## the gas-phase oxidative addition Ni(CO)3 + HBr → NiHBr(CO)3
ωB97X-D3(BJ) results
Br-H distance (broken bond, in the product): 3.79 Å
Br-H Mayer bond order (broken bond, in the product): 0.06
Ni-Br distance (new bond in the product): 2.35 Å
Ni-Br Mayer bond order (new bond in the product): 0.82
Ni-H distance (new bond in the product): 1.44 Å
Ni-H Mayer bond order (new bond in the product): 0.80